Q: What does HSE give for Ge_P in In4NPAs2 (Pmm2, orthorhombic) (1 in 4)?
A: The calculated gap between filled and empty levels is 0.000 eV.